First-principles data

Formula & Space group & Theory & Remark & Directional harmonic mean hole mass ⟨1/m_h*⟩⁻¹ [m₀] \\
\hline
LiBaBiI6 & P312 & DFT-PBEsol & doubtful & 1.893 \\